DFT results

NaLi3H4 (Pmmm, No. 47); LDA; heat of formation: -0.49 eV per atom
K2LuAuI6 (Fm-3m); vdW-DF2 (remark: doubtful: it includes the strain energy of another functional's geometry); heat of formation: -1.49 eV per atom
Fe3Co5 (Pmm2, No. 25); r²SCAN (remark: doubtful: it includes the strain energy of another functional's geometry); heat of formation: -0.15 eV per atom
Sn2S3Se (P3m1); PBE+D3(BJ); heat of formation: -0.21 eV per atom
Hf2NbNiSi4 (Pm, No. 6); GGA-PBEsol; heat of formation: -0.58 eV per atom
InAl4Sb5 (Cm, No. 8); SCAN (remark: doubtful: it includes the strain energy of another functional's geometry); heat of formation: -0.20 eV per atom
CuZnS2 (Pmc2_1, No. 26); PET-OMAD-S (machine-learned potential); heat of formation: -0.46 eV per atom
MgZn5O6 (P3m1, No. 156); MACE-MPA-0 (machine-learned potential); heat of formation: -1.77 eV per atom